Calculated properties

| compound | system | method | remark | intrinsic coercive field from the maximum slope of the switching path, forward [MV/cm] | intrinsic coercive field from max. dE/dP along the path, backward switching [MV/cm] |
|---|---|---|---|---|---|
| Pca2₁ ZrO2 with 3.12% Y on cation sites and 1.56% F on anion sites | stress-free, one quasi-random Zr31YO63F cell, uniform polarization reversal through the tetragonal structure | r²SCAN | the same calculation in r2SCAN+rVV10 missed its lab check; real films switch at far lower fields | 10.0 | 9.7 |
| polar Pca2₁ phase of ZrO2 with 12.5 cat.% Lu and compensating vacancies on 3.12% of O sites | stress-free, one quasi-random Zr28Lu4O62 cell, uniform polarization reversal through the tetragonal structure | r²SCAN+rVV10 | this method missed its lab check; the path passes a structure below both polar states; real films switch at far lower fields | 7.4 | 8.1 |
| polar Pca2₁ phase of Hf0.5Zr0.5O2 with 6.25 cat.% Ga and compensating vacancies on 1.56% of O sites | (001) film at -2% biaxial strain, one quasi-random Hf15Zr15Ga2O63 cell, uniform polarization reversal through the tetragonal structure | GGA-PBEsol | the same calculation in r2SCAN+rVV10 missed its lab check; real films switch at far lower fields | 8.6 | 5.6 |
| Te-doped polar orthorhombic Hf0.5Zr0.5O2 (Pca2₁) with Te on 6.25% of cation sites | stress-free, one quasi-random Hf15Zr15Te2O64 cell, uniform polarization reversal through the tetragonal structure | DFT-LDA | the same calculation in r2SCAN+rVV10 missed its lab check; real films switch at far lower fields | 20.7 | 20.1 |